Calculated properties

Within PBE, rhombohedral GaCuF₆ [No. 148] is found to have an energy of formation of -1.93 eV/atom.

Within PBE, TiB4F3 [P4/mmm] is found to have an energy of formation of -0.30 eV/atom.

Within HSE06, hexagonal GaFeMn₃S₆ [No. 173] is found to have an energy of formation of -0.94 eV/atom.

orthorhombic Mo₂MnO₄ [No. 46] was studied in r2SCAN, where its energy of formation equals -1.87 eV/atom.